HSE06 gives the Be_Si–N_C center in 4H-silicon carbide (P6_3mc, #186) (lowest formation energy configuration for each q) (remark: not checked against measurements) a lowest eigenvalue of the elastic dipole tensor in charge state 0 (positive for lattice expansion) of -8.3 eV, a second-largest principal component of the elastic dipole tensor for charge state 0 (positive if the defect expands the lattice) of -4.0 eV and a largest principal value of the elastic dipole tensor in charge state 0 (positive for lattice expansion) of -3.0 eV. DD-r²SCAN gives the Ba_Hf–Ti_Hf center in monoclinic hafnium oxide (lowest formation energy configuration for each q) (remark: not checked against measurements) a P_min (q = -2, E_F at VBM), lowest principal value of the elastic dipole tensor P_ij (P > 0 for expansion) of 14.4 eV, an intermediate principal value of the elastic dipole tensor (positive = expansive) for charge state -2, Fermi level at the VBM of 20.1 eV and a largest elastic dipole eigenvalue at charge -2, Fermi energy at the valence-band maximum (positive if the lattice expands) of 38.8 eV. r2SCAN gives the Si_Al–Zr_Al center in wurtzite aluminum nitride (P6_3mc, #186) (lowest formation energy configuration for each q) (remark: the pair may not be bound; not checked against measurements) a P_min (q = +2, E_F at VBM), lowest principal value of the elastic dipole tensor P_ij (P > 0 for expansion) of 1.8 eV, an intermediate principal value of the elastic dipole tensor (positive = expansive) for charge state +2, Fermi level at the VBM of 4.4 eV and a largest elastic dipole eigenvalue at charge +2, Fermi energy at the valence-band maximum (positive if the lattice expands) of 15.3 eV.